{"formula": "BiSbTe2S", "sg": "R3m", "xc": "HSE", "assured m*_DOS,e (HSE06) [m_e]": 0.44, "minimum vertical separation between the two lowest conduction bands near the CBM (HSE06, up to 5 eV) [eV]": 0.71, "average in-plane electron effective mass (HSE06) [m_e]": 0.14}
{"formula": "CaHgO2", "sg": "R-3m", "xc": "HSE", "assured m*_DOS,e (HSE06) [m_e]": 2.46, "minimum vertical separation between the two lowest conduction bands near the CBM (HSE06, up to 5 eV) [eV]": 2.60}